Calculated properties

Formula, Space group, Theory, Density of states within about 0.4 eV of the Fermi level [states/eV per atom]
Ir1 N2 Sr2, "I4/mmm, tetragonal", HSE06, 0.470